We ran r2SCAN+U on double perovskite Ba2CoWO6 and found that its shear modulus of elasticity is 68 GPa and its Young's modulus of elasticity is 175 GPa.